| Formula | Space group | System | Method | Remark | Result |
|---|---|---|---|---|---|
| A15 Mo3Sn | Pm-3n | Ir-on-Sn substitution, site fraction 1/8 | r²SCAN+SOC | - | substitution energy -0.44 eV |
| InGaAlN3 | P63mc | - | HISS | - | computed widest DOS gap near the Fermi level E_F 2.872 eV; computed energy gap between occupied and unoccupied states 2.872 eV |
| eta-uranium(VI) oxide | - | P-on-O substitution (site 1 of 3), site fraction 1/24 | LDA+U | - | computed energy gap between occupied and unoccupied states 0.612 eV |
| Nb3S4 | P63/m | As substituting for Nb, 1 in 12 | HSE | - | density of states N(E) averaged over approximately E_F ± 0.4 eV 0.276 states/eV per atom |
| RbFeS2O8 | P-3 | Cl-on-O substitution (4-fold site), site fraction 1/24 | GGA-PBEsol | not the ground state | total magnetic moment per cell 14 Bohr magnetons; largest local magnetic moment (spin contribution) 3.782 Bohr magnetons |
| Sr2Au3Ga | Pmm2 | - | HSE | - | density of states N(E) averaged over approximately E_F ± 0.4 eV 0.457 states/eV per atom |
| strontium iodide (SrI2) | Pbca | (010) surface plane, t_film = 22.7 Å | PBEsol+D3(BJ) | - | IP 6.27 eV |
| Sc2Pd2Ge | C2/c | Au substituting for Pd, 1 in 12 | GGA-PBEsol | - | substitution energy 0.32 eV |
| magnesium boron nitride (Mg3BN3) | P4/mmm | (110) surface plane, t_film = 10.9 Å | HISS | - | EA 2.51 eV |
| CuAl4(10-11) surface | R-3m | t_film = 4.9 Å | EAM (force field) | - | surface energy per unit area 1.14 J/m2 |
| Y2SSeH2 | P-3m1 | (11-20) surface, 5.6 Å film | r²SCAN+rVV10 | - | surface energy per unit area 1.34 J/m2 |
| LaY2Sc3O9 | Cm | - | GGA-PBEsol | - | formation enthalpy -3.54 eV per atom |
| Hf3Zr5C4S2O2 | Pm | - | vdW-DF2 | doubtful: it includes the strain energy of another functional's geometry | formation energy referenced to the R-3m phases of Zr4C2SO and Hf4C2SO -1.468 meV atom⁻¹ |
| HfCu2(11-20) surface | P6/mmm | t_film = 10.6 Å | GGA-PBEsol | - | E_vac − E_F 4.35 eV |
| Na16Ba6N | Im-3m | neutral Ba interstitial, 46-atom cell | GGA-PBEsol | - | density of states N(E) averaged over approximately E_F ± 0.4 eV 0.808 states/eV per atom |
| Y2Pd4CuGa3 | P-4m2 | neutral Cu on the Ga site (5-fold site), relative to the pure elements, supercell of 40 atoms | mBEEF | doubtful: it includes the strain energy of another functional's geometry | defect formation enthalpy ΔH_f 1.35 eV |
| CaZr4Zn5 | P4/mmm | (101) surface, 9.9 Å film | vdW-DF-C09 | - | density of states N(E) averaged over approximately E_F ± 0.2 eV 0.918 states/eV per atom |
| YInAlN3 | P21 | Ca-on-Y substitution, site fraction 1/6 | revPBE0 | - | computed widest DOS gap near the Fermi level E_F 1.763 eV; computed energy gap between occupied and unoccupied states 1.724 eV; total magnetic moment per cell 1 Bohr magnetons; largest local magnetic moment (spin contribution) 0.616 Bohr magnetons |
| Sn2GeS2Se4 | C2/m | vanadium-on-Sn substitution, site fraction 1/6 | r²SCAN+D3(BJ) | - | length of lattice vector a 13.70 angstrom; length of lattice vector b 3.672 angstrom; c lattice constant 8.761 angstrom; doped-site bond distance d_avg, averaged over the 6 nearest neighbours 2.460 angstrom; lattice volume change on a per-atom basis -1.823 % |
| ordered Hg0.5Zn0.5O(11-20) surface | R-3m | t_film = 9.6 Å | r²SCAN+D4 | - | IP 5.62 eV |
| Ca3Ir2Zn3 | Cmcm | - | GGA-PBEsol | - | computed VBM–CBM gap 0.00 eV |
| Cs2ReFBr5(100) surface | I4mm | t_film = 11.2 Å | GGA-PBEsol | not the ground state | largest local magnetic moment (spin contribution) 1.512 Bohr magnetons |
| MgPt5Ga | P4/mmm | neutral interstitial B atom, relative to the pure elements, supercell of 28 atoms | r²SCAN | - | defect formation enthalpy ΔH_f -0.65 eV |
| Y5SnSe4 | I4/m | - | r²SCAN+SOC | - | density of states N(E) averaged over approximately E_F ± 0.4 eV 0.408 states/eV per atom |
| MnCo8(001) surface | I4/mmm | t_film = 6.9 Å | HSE | doubtful: the cells may be in different spin or electronic states, so their differences needn't come from the stated change | total magnetic moment per atom 2.17 Bohr magnetons per atom |
| PdNi7 | R-3m | (11-20) surface, 3.8 Å film | GGA-PBEsol | - | E_vac − E_F 4.63 eV |
| LiTlZnSe2 | C2/m | (010) surface, 4.1 Å film | r²SCAN | - | surface energy per unit area 0.32 J/m2 |
| pyrite-type palladium pernitride | Pa-3 | neutral missing Pd atom, 48 atoms per supercell | HSE | doubtful: the k-points may have missed a band edge, or a crossing of bands | computed widest DOS gap near the Fermi level E_F 0.477 eV; computed energy gap between occupied and unoccupied states 0.477 eV |
| Ca2AgCu3P4 | P-4m2 | - | r²SCAN | - | density of states N(E) averaged over approximately E_F ± 0.4 eV 0.311 states/eV per atom |
| HfPd2Si2(100) surface | I4/mmm | t_film = 7.8 Å | DFT-LDA | - | density of states N(E) averaged over approximately E_F ± 0.2 eV 0.662 states/eV per atom |
| delafossite silver indium oxide | R-3m | Hf-on-Ag substitution, site fraction 1/7 | r²SCAN+rVV10 | doubtful: the run may have ended in a false, metastable or unconverged electronic or spin state | total magnetic moment per cell 0.494 Bohr magnetons |
| PdAuSn6Sb2 | C2 | (100) surface, 5.8 Å film | DFT-LDA | doubtful: it includes the strain energy of another functional's geometry | surface energy per unit area 0.46 J/m2 |